DFT results

We ran r²SCAN+rVV10 on a zero-bias junction of w-Al0.67Sc0.33N(0001) with Ru-terminated RuAl(001) on both sides (8 cation planes thick, ordered alloy with zigzag chains of the rarer cation, CsCl-type RuAl strained to fit the film, abrupt single-domain model, polarized from bottom to top, with one N moved from the film's outermost layer into the electrode at the bottom interface, one per 83 Å², neutral cell) (remark: not checked against measurements; the electrode is strained by up to 5.5%) and found that its distance from the emptied site to the nearest Sc (after relaxation) is 2.08 Å, its distance from the emptied site to the nearest Ru (after relaxation) is 1.65 Å, its distance from the emptied site to the nearest N (after relaxation) is 2.83 Å, its distance from the emptied site to the nearest Al (after relaxation) is 1.75 Å, its distance from the moved N to the nearest Ru (after relaxation) is 2.04 Å and its distance from the moved N to the nearest Al (after relaxation) is 1.86 Å.